{"formula": "ZrN(100)/cubic LaAlO3(100), fit 2", "xc": "r2SCAN+rVV10", "shortest interatomic distance across the interface [Å]": 2.03, "interface dipole potential [eV]": -0.270}
{"formula": "orthorhombic ZrCoZn", "sg": "#74", "xc": "DFT (r2SCAN)", "net magnetization [Bohr magnetons per atom]": 0.29}
{"formula": "Fm-3m HfN(100) on F-43m GaN(100)", "xc": "r2SCAN+rVV10", "remark": "this method failed a lab check: work of separation", "work of separation [J/m²]": 4.22}
{"formula": "hexagonal NbN(10-12)/Cu2ZnSiTe4(001)", "xc": "r2SCAN+rVV10", "remark": "this method failed a lab check: work of separation", "work of separation [J/m²]": 2.48}
{"formula": "Ge(110)/CdP2(100)", "xc": "r2SCAN+rVV10", "work of separation [J/m²]": 1.15, "shortest interatomic distance across the interface [Å]": 2.42, "interface dipole potential [eV]": 0.818}
{"formula": "interface between AgNb and a-SiO2", "xc": "DFT (r2SCAN)", "remark": "a learned potential made the glass", "gate electrode EWF [eV]": 3.79, "metal work function after separation from the dielectric [eV]": 3.93, "unrelaxed work of adhesion [J/m²]": 0.268}
{"formula": "monolayer phosphorene on Cd(0001)", "xc": "r2SCAN+rVV10 with HSE06 band edges", "remark": "this method failed a lab check: a barrier's change between two contacts, against spectra", "electron barrier height [eV]": 0.312, "hole barrier height [eV]": 1.21}
{"formula": "Pnma LaAsTe(001) on P63/mmc WSe2(0001)", "xc": "r2SCAN+rVV10", "work of separation [J/m²]": 0.397, "shortest interatomic distance across the interface [Å]": 3.34, "interface dipole potential [eV]": 0.0192}
{"formula": "I4/m Ti4O5(001) on Fm-3m Cu(111)", "xc": "r2SCAN+rVV10", "work of separation [J/m²]": 2.08, "shortest interatomic distance across the interface [Å]": 2.49, "V_CPD [eV]": -2.86}
{"formula": "orthorhombic Y6Cu2In", "sg": "#71", "xc": "DFT (r2SCAN)", "theoretical density [g/cm³]": 5.35, "energy above the lowest-energy combination of other phases [meV per atom]": 11, "atomization energy per atom [eV per atom]": 4.15, "electronic DOS g(EF) [per eV per atom]": 0.75}
{"formula": "Sr4P2O(001) covered by AlInP2(112) [zincblende (110)]", "xc": "r2SCAN+rVV10 with HSE06 band edges", "valence-band edge of AlInP2 above that of Sr4P2O [eV]": -0.149, "conduction-band edge of AlInP2 above that of Sr4P2O [eV]": 0.132}
{"formula": "Cd(0001) deposited on LaBO3(101)", "xc": "r2SCAN+rVV10 with HSE06 band edges", "remark": "this method failed a lab check: a barrier's change between two metals on one substrate", "electron barrier height [eV]": 2.81, "hole barrier height [eV]": 3.93}
{"formula": "(001)-oriented orthorhombic ZrFe6Ga6 surface", "sg": "#71", "xc": "DFT (r2SCAN)", "surface formation energy [J/m²]": 1.80}
{"formula": "LaLuO3/Ba0.5Sr0.5Hf0.25Ti0.75O3 heterojunction, strained to YLuO3 (001)", "xc": "a dielectric-dependent hybrid+SOC", "valence-band edge of LaLuO3 above that of Ba0.5Sr0.5Hf0.25Ti0.75O3 [eV]": 0.174, "calculated Eg(LaLuO3) [eV]": 6.57, "calculated Eg(Ba0.5Sr0.5Hf0.25Ti0.75O3) [eV]": 3.41}
{"formula": "Ni(001) on YF3(111) (β-YF3 structure)", "xc": "r2SCAN+rVV10", "equilibrium interfacial distance d0 [Å]": 1.91}
{"formula": "CuAu(101) on HfO2(101) (tetragonal zirconia structure)", "xc": "r2SCAN+rVV10", "remark": "this method failed a lab check: a work of adhesion's change between two substrates", "work of separation [J/m²]": 0.830, "work of adhesion (lesser of the work of separation and twice the metal surface energy) [J/m²]": 0.835, "equilibrium contact angle [deg]": 114}